formula	space group	case	theory	remark	result
a single Al adatom at a close-packed step of Ir(100)	-	-	transition-state theory on r²SCAN+rVV10	this method missed its lab check on barriers	k_edge per path for hopping along the step foot (T = 25 °C) 0.25 s⁻¹; k_edge per path for hopping along the step foot (T = 100 °C) 130 s⁻¹; k_edge per path for hopping along the step foot (T = 250 °C) 160000 s⁻¹; k_edge per path for hopping along the step foot (T = 400 °C) 8.3e+06 s⁻¹
monoclinic ordered Ga₀.₁₂₅Al₀.₈₇₅N	Cm, no. 8	Ga-site Ir (IrGa), ordered phase of the alloy	HSE06	-	minimum Ir–N interatomic distance in charge state -1 2.09 angstrom; off-center distance of the Ir dopant, charge state -1 0.14 angstrom; minimum Ir–N interatomic distance in charge state -2 2.02 angstrom; off-center distance of the Ir dopant, charge state -2 0.45 angstrom; minimum Ir–N interatomic distance in charge state -3 2.03 angstrom; off-center distance of the Ir dopant, charge state -3 0.53 angstrom
alpha-cristobalite SiO₂ (101) surface carrying 4.9 × 10¹⁴ single silanols/cm²	-	band of the Si-O stretch of OH bonded to Si (one mode per cell) at the reacting site after the step O-H* + RuCp2 → O-Ru(C5H5)* + CpH, slab model with a cell area of 1.6 nm²	PBEsol	not checked against measurements; the product may have lower forms	infrared band strength per cell for out-of-plane polarisation 37 km/mol
Sn-alloyed polar Pca2₁ Hf₀.₅Zr₀.₅O₂ with Sn on 6.25% of cation sites	-	in-plane lattice fixed to the polar phase's (111) plane at +2% biaxial strain, most stable orientation of this phase, one Hf₁₅Zr₁₅Sn₂O₆₄ special quasirandom structure	HSE06 on r²SCAN+rVV10 geometries	not checked against measurements	relative energy (polar Pca2_1 film = 0) 0.0 meV per formula unit
cubic ruthenium monosilicide	Pm-3m, no. 221	Ru-site W (WRu)	r2SCAN	-	partial charge on tungsten from Bader analysis -0.06 e; W magnetic moment 0 μ_B; defect relaxation volume 2.3 Å3; shortest tungsten-silicon distance 2.52 angstrom; shortest tungsten-ruthenium distance 2.98 angstrom
ferroelectric orthorhombic hafnium(IV) oxide	-	Hf-site Mg paired with Hf-site Ti (MgHf–TiHf), charge -1, spin 1/2, about C1 symmetry, nucleus: Hf with 7 O at 2.02 to 2.25 Å, 2.25 Å from the atom with the most spin	r²SCAN on HSE06 geometries	this charge is never the stable one; the electron may be partly the host's own; the isotropic part lacks core polarization	¹⁷⁷Hf Fermi contact hyperfine interaction -15.2 MHz; ¹⁷⁷Hf anisotropic hyperfine parameter b (A∥ = a + 2b) 0.26 MHz
short-circuited Ag(001)/PbTiO₃(001)/Ag(001) capacitor with a tetragonal P4mm film	-	N = 16 cation planes, bottom termination TiO₂, top termination PbO, fcc Ag electrodes strained into registry with the film, abrupt monodomain model, P up obtained spontaneously from P down, counting from the bottom interface	r²SCAN+rVV10	not checked against measurements; the electrode is strained by up to 5.0%	out-of-plane polar displacement of cations relative to anions in cation layer 7 0.27 angstrom; out-of-plane polar displacement of cations relative to anions in cation layer 8 0.35 angstrom; out-of-plane polar displacement of cations relative to anions in cation layer 9 0.27 angstrom; out-of-plane polar displacement of cations relative to anions in cation layer 10 0.35 angstrom; out-of-plane polar displacement of cations relative to anions in cation layer 11 0.27 angstrom; out-of-plane polar displacement of cations relative to anions in cation layer 12 0.35 angstrom
amorphous HfO₂ film on amorphous InGa₃Zn₂O₈	-	O atom (bonded to 1 H at 1.00 Å and 3 Ga at 1.97 to 2.20 Å; bonded to the added H; 3.2 Å into the amorphous InGa3Zn2O8 from the interface) at Ti on Ga's site with added H (charge +2; 2.7 Å into the amorphous InGa3Zn2O8 from the interface) in a stack	HSE06 ΔSCF	atoms' shifts narrowly missed their lab check; one small model of the interface; includes a wider rearrangement of the stack	oxygen 1s binding energy minus its average over the interior of the amorphous InGa₃Zn₂O₈ lacking the defect 1.01 eV
α-Al₂O₃(0001) after fluorination, with 15.3 bridging F per nm²	-	recoil ejection of O from the surface, one run with a 20.51 eV kick on the O atom 2.07 Å under the highest atom, 4-fold O-Al bonded to the surface, 25° from the outward normal at a random open azimuth, 1.37 nm² surface cell at 0 K	r²SCAN molecular dynamics	-	normal kinetic energy of the O atom at 67.84 fs 0.70 eV; normal kinetic energy of the O atom at 85.84 fs 0.64 eV; normal kinetic energy of the O atom at 103.58 fs 0.66 eV
the reaction Al(hfac)* → Al* + hfac* on Al/Cu-terminated η2-CuAl(001) (axes b < c < a)	-	hfac: hexafluoroacetylacetonate	rev-vdW-DF2	this method puts whole depositions too far uphill	reaction energy with each species adsorbed separately 0.40 eV
a-InGaZnO₄ with 6.9 OH/nm²	-	reaction O-SnBr3* + H2O → O-SnBr2(OH)* + HBr (co-reactant's ligand exchange; following O-H* + SnBr4 → O-SnBr3* + HBr; the grafted Sn is bonded to three O of the surface), 1.16 nm² simulation cell	r²SCAN+rVV10	not checked against measurements; one patch of a glass that a learned potential made; other bonds change too	E(separated products) − E(separated reactants) 0.81 eV; energy of the adsorbed products relative to the separated reactants, before desorption 0.41 eV; desorption energy of the gaseous product 0.40 eV
a-In–Ga–Zn–O with cation ratio In:Ga:Zn = 2:3:1	-	Ga atom (bonded to 4 O at 1.81 to 1.86 Å), quenched structure 5, no defects	HSE06 on r²SCAN geometries	such values missed their lab check; a learned potential made the glass	C_Q(⁷¹Ga) 14.1 MHz
bare (110)-oriented tungsten surface	-	Si atom (bonded to 2 Cl, and to 4 W of the surface) of intact adsorbed SiH2Cl2, coverage 0.88 × 10¹⁴ cm⁻²	PBEsol ΔSCF on r²SCAN+rVV10 geometries	its lab check passed, but had no case like this; at best metastable, as a reacted form is lower	Si 2p3/2 binding energy (referenced to the Fermi level, calibrated to one measured line) 101.06 eV
monoclinic zirconium(IV) oxide	P2₁/c, no. 14	Zr-site Au (AuZr), charge -2, spin 1/2, about C1 symmetry, nucleus: O with 3 Zr at 2.15 to 2.22 Å and 1 Au at 2.22 Å, 2.22 Å from the atom with the most spin	DD-PBE0 on HSE06 geometries	-	isotropic ¹⁷O HFCC -69.9 MHz; uniaxial hyperfine constant b of the oxygen-17 nucleus (A∥ = a + 2b) -20.9 MHz; quadrupolar coupling constant χ of oxygen-17 -2.74 MHz; Voronoi spin population of the atom 0.126 electrons
antipolar Pbca Hf₀.₅Zr₀.₅O₂ co-doped with 6.25% Al on the cation sublattice and 3.12% H on the anion sublattice	-	zero stress, one Hf₁₅Zr₁₅Al₂O₆₂H₂ special quasirandom structure (SQS)	LDA	not checked against measurements	total energy relative to the ferroelectric orthorhombic phase (Pca21) -5.6 meV per formula unit
amorphous InGaO_x (In/Ga = 1/2)	-	Ga atom (bonded to 5 O; 3.55 Å from the defect) at interstitial H (charge -1; as H on metal; nearest metals Ga at 1.7 Å, In at 1.9 Å, Ga at 3.1 Å, Ga at 3.2 Å and In at 3.2 Å)	LAK on r²SCAN geometries	such values missed their lab check; a learned potential made the glass; usually not the lowest form at this charge; includes a lasting rearrangement of the glass	C_Q(⁷¹Ga) -8.5 MHz